Calculated properties

Mn2Ge [P-62m] was studied in r²SCAN, where its maximum atomic magnetic moment μ_max equals 3.41 μB, its saturation magnetization equals 1.73 T, its Fermi-level spin polarization magnitude equals 61 % and its energy of the lowest non-ferromagnetic order relative to the ferromagnetic state equals 58 meV per magnetic atom.
Ba2LaZnTe2 [P-3m1] was studied in r²SCAN, where its maximum atomic magnetic moment μ_max equals 0.19 μB, its saturation magnetization equals 0.00 T, its Fermi-level spin polarization magnitude equals 0.00 % and its energy of the lowest non-ferromagnetic order relative to the ferromagnetic state equals -25 meV per magnetic atom.